Compound	Space group	Case	Functional	Remark	Result
Ba₃W₂O₉	R3̄m	Sc substitutional on Ba (site 2 of 2), on 1 of 6 sublattice sites	HSE	doubtful	total magnetization of the cell 1 μ_B
Pd₈Ga₂Ge(010)	Immm	10.5 Å thick film	r²SCAN	-	surface energy per unit area 1.40 J/m^2
Ti₃TaNb₂GeSi₂	Amm2	-	HSE	-	polycrystalline P-wave velocity 6.508 km/s; transverse elastic wave velocity in the polycrystal 3.616 km/s; Θ_D (elastic) 477.5 K
CoAs₂O₆(112̄0)	P3̄1m	7.2 Å thick film	HSE	not the ground state	max. atomic spin moment m_s 2.708 μ_B
Cs₂NaTiBr₆(110)	Fm3̄m	11.5 Å thick film	r²SCAN	-	EA 4.53 eV
Li₂SrGeS₄(100)	I4̄2m	9.8 Å thick film	GGA-PBEsol	-	EA 4.06 eV
KGaSb4	Pnma	neutral K vacancy, 48-atom cell, from the pure elements	r²SCAN+D3(BJ)-ATM	-	E_f 2.41 eV
ordered Cd₀.₄Zn₀.₆Se	Cm	Fe substitutional on Zn (site 1 of 2), on 1 of 9 sublattice sites	HSE	-	calculated largest gap near E_F 1.872 eV; calculated energy gap between occupied and unoccupied states 1.872 eV; total magnetization of the cell 4 μ_B; max. atomic spin moment m_s 3.559 μ_B
Mg₂Sc₂Zr	Fmmm	-	SevenNet-0 (machine-learned potential)	-	atomic volume 23.5 Å3/atom
Ca₂Cu₃O₅(100)	Cmmm	5.8 Å thick film	HSE	-	density of electronic states g(E) within roughly 0.2 eV on either side of the Fermi level 0.175 states/eV per atom
B2 RhAl	-	Zn substitutional on Rh, on 1 of 32 sublattice sites	r²SCAN	-	density of electronic states g(E) within roughly 0.4 eV on either side of the Fermi level 0.319 states/eV per atom
Ca₃PtNi₈	R3̄m	Sr substitutional on Ca (20-fold site), on 1 of 9 sublattice sites	r²SCAN	-	substitution energy 0.60 eV
Cu₂HfSSe₂(001)	C2/m	6.6 Å thick film	r²SCAN+D3(BJ)	-	VBM depth below vacuum 4.47 eV
Ag2CdSiSeTe3	Cm	neutral Te-on-Se antisite, 32-atom cell	DD-PBE0+SOC	-	calculated largest gap near E_F 0.749 eV; calculated energy gap between occupied and unoccupied states 0.749 eV
Fe₃Co₄Ni₅	P2/m	Pt substitutional on Ni (site 1 of 3), on 1 of 10 sublattice sites	GGA-PBEsol	-	density of electronic states g(E) within roughly 0.4 eV on either side of the Fermi level 0.897 states/eV per atom; degree of spin polarisation around E_F -42.65 %; total magnetization of the cell 34.66 μ_B; max. atomic spin moment m_s 2.741 μ_B
SrCu₄As₂	P4₂/mnm	Zn substitutional on Cu, on 1 of 16 sublattice sites	r²SCAN-L	-	density of electronic states g(E) within roughly 0.4 eV on either side of the Fermi level 0.249 states/eV per atom